Task: estimate the scalar-relativistic r²SCAN result for an isolated pair of neutral Sn and Ba atoms (lowest electronic state found, positive if the Ba end is positive).
Answer: dipole at 0.8 Å internuclear separation -1.27 D, dipole at 0.9 Å internuclear separation 0.48 D, dipole at 1 Å internuclear separation 2.03 D, dipole at 1.1 Å internuclear separation 3.72 D, dipole at 1.2 Å internuclear separation 5.07 D and dipole at 1.3 Å internuclear separation 5.97 D

Q: What does PBE0-D3(BJ) give for gaseous SbCl2I?
A: The dipole moment μ is 2.20 D, the HOMO level is -7.95 eV, the theoretical E$_{LUMO}$ − E$_{HOMO}$ is 5.60 eV, the zero-point energy (ZPE) is 7.5 kJ/mol, the standard molar entropy at 298 K is 365 J/(mol K) and the strongest infrared absorption peak, harmonic wavenumber is 356 cm⁻¹.

Task: estimate the PBE0-D3(BJ) result for gaseous [Sn(NH2)2]2.
Answer: dipole moment μ 0.66 D, HOMO level -5.71 eV, theoretical E$_{LUMO}$ − E$_{HOMO}$ 4.73 eV, zero-point energy (ZPE) 272.7 kJ/mol, standard molar entropy at 298 K 429 J/(mol K) and strongest infrared absorption peak, harmonic wavenumber 396 cm⁻¹

Q: What does PBE0-D3(BJ) give for gaseous [Pb(OEt)2]2?
A: The dipole moment μ is 0.18 D, the HOMO level is -6.78 eV, the theoretical E$_{LUMO}$ − E$_{HOMO}$ is 5.35 eV, the zero-point energy (ZPE) is 731.8 kJ/mol, the standard molar entropy at 298 K is 675 J/(mol K) and the strongest infrared absorption peak, harmonic wavenumber is 1093 cm⁻¹.

Q: What does rev-vdW-DF2 give for gaseous Hf(C11H19O2)4 (C11H19O2 has SMILES CC(C)C(=O)C=C([O-])CC(C)(C)C) (from the crystal with space group C2/c, 2 formula units per primitive cell)?
A: The molecular dipole moment is 0.30 D, the lowest harmonic frequency ω$_{min}$ is 6 cm⁻¹ and the mean distance between bonded hafnium and oxygen atoms is 2.175 angstrom.

Q: What does scalar-relativistic r²SCAN give for the Nb–Ba pair (neutral atoms, isolated) (most stable electronic state found, plus sign indicates excess positive charge on the Ba side)?
A: The dipole at 0.8 Å internuclear separation is 2.51 D, the dipole at 0.9 Å internuclear separation is 3.58 D, the dipole at 1 Å internuclear separation is 3.80 D, the dipole at 1.1 Å internuclear separation is 2.87 D, the dipole at 1.2 Å internuclear separation is 1.18 D and the dipole at 1.3 Å internuclear separation is 0.40 D.

Q: What does scalar-relativistic r²SCAN give for the He–Rh pair (neutral atoms, isolated) (most stable electronic state found, plus sign indicates excess positive charge on the Rh side)?
A: The dipole at 0.3 Å internuclear separation is 0.97 D, the dipole at 0.35 Å internuclear separation is 1.09 D, the dipole at 0.4 Å internuclear separation is 1.19 D, the dipole at 0.45 Å internuclear separation is 1.27 D, the dipole at 0.5 Å internuclear separation is 1.33 D and the dipole at 0.6 Å internuclear separation is 1.40 D.

Task: estimate the ωB97M-V without VV10//ωB97X-D3(BJ) result for gaseous GeCl3(Me-amd) (name: trichloro(N,N'-dimethylacetamidinato)germane).
Answer: molecular dipole moment 7.20 D

Q: What does PBE0-D3(BJ) give for gaseous Ga(NMe2)?
A: The dipole moment μ is 0.62 D, the HOMO level is -6.02 eV, the theoretical E$_{LUMO}$ − E$_{HOMO}$ is 4.78 eV, the zero-point energy (ZPE) is 211.9 kJ/mol, the standard molar entropy at 298 K is 316 J/(mol K) and the strongest infrared absorption peak, harmonic wavenumber is 2965 cm⁻¹.

Q: What does rev-vdW-DF2 give for gaseous GaC9F6H16NO2, the monomer of Ga2(C7H10F6NO2)2(Me)4 (C7H10F6NO2 has SMILES COCCNCC([O-])(C(F)(F)F)C(F)(F)F) (from the crystal with space group P21/c, 2 formula units per primitive cell, hypothetical packing copied from the In analogue) (remark: the molecule's bonds changed as the crystal relaxed, so its structure may be wrong)?
A: The molecular dipole moment is 7.27 D.

Q: What does ωB97X-D3(BJ) give for gaseous Ta((CH3)3CN)(N(CH3)2)2(SiH3)?
A: The molecular dipole moment is 3.64 D.

Q: What does scalar-relativistic r²SCAN give for the O–Bi pair (neutral atoms, isolated) (most stable electronic state found, plus sign indicates excess positive charge on the Bi side)?
A: The dipole at 0.5 Å internuclear separation is 1.87 D, the dipole at 0.6 Å internuclear separation is 2.68 D, the dipole at 0.7 Å internuclear separation is -0.65 D, the dipole at 0.8 Å internuclear separation is -0.89 D, the dipole at 0.9 Å internuclear separation is -3.72 D and the dipole at 1 Å internuclear separation is -2.51 D.